First-principles data

## Ag4Cd2SiGeS8 (space group Pm)
OFR2 results
remark: doubtful: it includes the strain energy of another functional's geometry
mixing energy relative to Ag2CdSiS4 and Ag2CdGeS4 in the Pmn21 structure: 0.493 meV atom⁻¹